{"compound": "Ti6CBr12", "space_group": "P-1", "method": "r2SCAN+U+rVV10", "formation energy [eV/atom]": -1.27}
{"compound": "TlGaP4O12", "space_group": "C2/m", "method": "r²SCAN", "formation energy [eV/atom]": -2.21}
{"compound": "ScBiLaO₂", "space_group": "Cmcm, #63", "method": "r²SCAN", "formation energy [eV/atom]": -2.82}
{"compound": "Ga₅Co₃Y₂", "space_group": "Ibam, #72", "method": "r²SCAN", "formation energy [eV/atom]": -0.46}